triclinic C12H12Br2Cl2CuN2 (No. 2) by r2SCAN+rVV10 -> conduction-band effective mass at 2° from the c axis 44 m_e
orthorhombic CaSiN2 (calcium silicon nitride) (No. 33) by r2SCAN -> electron effective mass along a 1.4 m_e, electron m* (∥ c) 2.6 m_e, effective electron mass in the b direction 6.2 m_e
orthorhombic GaPaV2O8 (No. 65) by r2SCAN -> electron effective mass along a 8.2 m_e, effective electron mass in the b direction 14 m_e
monoclinic C17H20O (No. 9) by r2SCAN+rVV10 -> conduction-band effective mass at 2° from the c axis 7.3 m_e, effective electron mass in the b direction 10 m_e
monoclinic Mg2V3O8 (No. 12) by r2SCAN+U -> conduction-band effective mass at 4° from the c axis 2.0 m_e, conduction-band effective mass 4° off the bc-plane normal 8.8 m_e, effective electron mass in the b direction 11 m_e
triclinic C11H16N4O (No. 2) by r2SCAN+rVV10 -> effective electron mass at 27° to the b* axis 2.0 m_e, effective electron mass at 8° to the [111] direction 2.9 m_e, conduction-band effective mass 27° off the bc-plane normal 13 m_e
orthorhombic K2CdCl4 (No. 55) by r2SCAN+rVV10 -> electron m* (∥ c) 0.41 m_e, effective electron mass in the b direction 0.51 m_e, electron effective mass along a 0.57 m_e
tetragonal CsKCdF4 (No. 107) by r2SCAN -> electron effective mass in the ab plane 0.51 m_e, electron m* (∥ c) 0.56 m_e
monoclinic C12H9CoO4 (No. 15) by r2SCAN+rVV10 -> effective electron mass in the b direction 1.3 m_e, conduction-band effective mass 2° off the bc-plane normal 2.5 m_e, conduction-band effective mass at 2° from the c axis 23 m_e
monoclinic Cs3Y(PO4)2 (No. 4) by r2SCAN -> effective electron mass at 3° to the a direction 0.49 m_e, effective electron mass in the b direction 0.51 m_e, electron effective mass at 3° from the normal to the ab plane 0.57 m_e
C7H6HgI2N2 (P21/c) by r2SCAN+rVV10 -> electron effective mass along a 0.49 m_e, effective electron mass in the b direction 1.0 m_e, effective mass of electrons along the ab-plane normal 8.1 m_e
rhombohedral RbTl2YCl6 (No. 146) by r2SCAN+rVV10 -> electron effective mass in the ab plane 1.5 m_e, electron m* (∥ c) 0.77 m_e
thortveitite-type Ca2As2O7 (C2/m) by r2SCAN -> effective electron mass at 32° to the a direction 0.42 m_e, electron effective mass at 32° from the normal to the ab plane 0.61 m_e, effective electron mass in the b direction 0.62 m_e
La2GeB2O8 (Pbcn) by r2SCAN -> effective electron mass in the b direction 1.1 m_e, electron m* (∥ c) 1.1 m_e, electron effective mass along a 3.0 m_e
SrCaAs2O7 (P-1) by r2SCAN -> electron effective mass at 4° from the normal to the ab plane 0.47 m_e, effective electron mass at 18° to the a direction 0.49 m_e, effective electron mass at 16° to the [110] direction 0.55 m_e
β-antimony dioxide by r2SCAN -> effective mass of electrons along the ab-plane normal 0.49 m_e, effective electron mass in the b direction 0.72 m_e, electron effective mass along a 4.1 m_e
monoclinic MnN2F2 (No. 12) by r2SCAN+rVV10 -> effective electron mass in the b direction 1.4 m_e, electron effective mass along a 3.2 m_e, effective mass of electrons along the ab-plane normal 26 m_e
Ni5O6 (C2/m) by r2SCAN+U -> electron effective mass at 32° from the normal to the ab plane 0.67 m_e, effective electron mass in the b direction 2.1 m_e, effective electron mass at 32° to the a direction 5.4 m_e
tetragonal RbLiCdS2 (No. 119) by r2SCAN+rVV10 -> electron effective mass in the ab plane 0.27 m_e, electron m* (∥ c) 0.30 m_e
rhombohedral BaCo2V2O8 (barium cobalt vanadate) (No. 148) by r2SCAN+U -> electron effective mass in the ab plane 2.8 m_e, electron m* (∥ c) 10 m_e
orthorhombic CaMnSiO4 (No. 63) by r2SCAN+U -> electron m* (∥ c) 0.43 m_e, effective electron mass in the b direction 0.47 m_e, electron effective mass along a 0.48 m_e
InICl2 (P-1) by r2SCAN+rVV10 -> conduction-band effective mass 11° off the bc-plane normal 0.85 m_e, conduction-band effective mass at 10° from the c axis 2.7 m_e, effective electron mass at 14° to the b* axis 8.1 m_e
Li3TaO4 (C2/m) by r2SCAN -> effective electron mass in the b direction 0.45 m_e, effective electron mass at 5° to the a direction 1.8 m_e, electron effective mass at 5° from the normal to the ab plane 20 m_e
monoclinic InNb3O9 (No. 4) by r2SCAN -> effective electron mass at 21° to the a direction 0.77 m_e, effective electron mass at 10° to the [101] direction 1.3 m_e, effective electron mass in the b direction 2.5 m_e
Cs2Zn3SiAs4 (C222) by r2SCAN+rVV10 -> electron m* (∥ c) 0.17 m_e, electron effective mass along a 0.18 m_e, effective electron mass in the b direction 6.1 m_e
triclinic RbTl2MnBr6 (No. 1) by r2SCAN+U+rVV10 -> effective electron mass at 6° to the [10−1] direction 1.0 m_e, effective electron mass at 18° to the [111] direction 4.7 m_e, effective electron mass at 22° to the b* axis 27 m_e
C24H16F4N2O4 (P-1) by r2SCAN+rVV10 -> electron effective mass at 4° from the b axis 35 m_e
orthorhombic SrRh2O4 (No. 62) by r2SCAN -> electron effective mass along a 1.1 m_e, electron m* (∥ c) 1.1 m_e, effective electron mass in the b direction 1.3 m_e
monoclinic K2Os(NO)(NO2)2Cl3 (No. 11) by r2SCAN -> effective electron mass in the b direction 4.3 m_e, conduction-band effective mass at 2° from the c axis 5.8 m_e, conduction-band effective mass 2° off the bc-plane normal 34 m_e
tetragonal TiP2S6 (No. 84) by r2SCAN -> electron effective mass in the ab plane 2.5 m_e, electron m* (∥ c) 1.4 m_e
triclinic Sm(IO3)3·2H2O (No. 2) by r2SCAN+rVV10 -> conduction-band effective mass along the [1−10] axis 1.2 m_e, effective electron mass at 14° to the [111] direction 2.5 m_e, effective electron mass at 7° to the [11−1] direction 8.7 m_e
trigonal Sr2CaBi2 (No. 164) by r2SCAN+rVV10 -> electron effective mass in the ab plane 0.14 m_e, electron m* (∥ c) 0.13 m_e